Computed values

the Mg-Pd-Pt-Cu compound Mg₄PdPtCu₆ (space group R3̄m) (1 + 1 superlattice) was studied in MACE-MPA-0 (machine-learned potential), where its ΔE_f equals -0.32 eV per atom. the Au-Pd-In compound Au₃PdIn (space group P3m1) was studied in r2SCAN-L (remark: doubtful: it includes the strain energy of another functional's geometry), where its ΔE_f equals -0.10 eV per atom. Within WC, SrMgPF (space group P4/nmm) is found to have a median energy of optical transitions of 4.604 eV. Within LAK, CaYPd4Si2P2 (space group P4mm) (1 + 1 superlattice) (remark: doubtful: it includes the strain energy of another functional's geometry) is found to have a ΔE_f of -0.83 eV per atom. Within LDA, the zirconium selenide ZrSe₂ (space group R3̄m) is found to have a theoretical electronic band gap of 0.22 eV. Experimentally, ZrSe2 (P-3m1) has a band gap of 1.2 eV. Within GGA-PBEsol, PdCuTe₂Se₂ (space group P2/m) (1 + 1 superlattice) is found to have a density of states N(E) averaged over approximately E_F ± 0.4 eV of 0.520 states/eV per atom, a Hill shear modulus of 27.86 GPa, a polycrystalline Young's modulus (Hill) of 74.80 GPa, an ω_max(Γ) of the simulation cell of 212.0 cm^-1, a ν_VRH of 0.342 and a polycrystalline longitudinal elastic wave velocity v_l of 3.894 km s⁻¹. the Sr-Zn-Bi compound SrZn₂Bi₂ (space group I4/mmm) was studied in BLYP, where its theoretical electronic band gap equals 0.00 eV. Within LDA, cubic perovskite SrSiO₃ is found to have a median energy of optical transitions of 11.76 eV.